* gaseous RuFCl3⁺, doublet, cation of: trichlorofluororuthenium: ωB97X-D3(BJ) lowest Hirshfeld spin population (Nα − Nβ) on one Cl atom 0.11, most positive spin population of an individual chlorine atom from Hirshfeld analysis 0.12
* initially bare GaN(10-10), after adsorbing 4.1 HF per nm², 0.99 nm² cell: r²SCAN+rVV10 valence-band maximum (VBM) of the upper half-slab on the absolute vacuum scale -7.55 eV, lowest unoccupied eigenvalue of the upper half of the slab, aligned to the vacuum level -4.28 eV